{"formula": "ScHfZr2", "sg": "Pnma", "case": "(001) surface, 19.2 Å film", "xc": "r²SCAN+SOC", "work function [eV]": 3.18}